DFT results

Crystal; Space group; System; Theory; Change in relaxation volume upon pair formation [Å³]; Largest displacement among the host lattice atoms [Å]; Bader charge on Al [e]; d_min(Al-Ru) [Å]; Offset Δr(Al) from the lattice site [Å]; Bader charge on Cl [e]
hexagonal Ru; No. 194; defect pair of aluminum and off-center chlorine, each replacing one ruthenium atom,, separated by 2.88 Å, their lattice sites by 2.71 Å, 1 host atom adjacent to both, 3 Ru around Cl, 96-site supercell; r2SCAN meta-GGA; 0.2; 0.09; 1.93; 2.61; 0.08; -0.50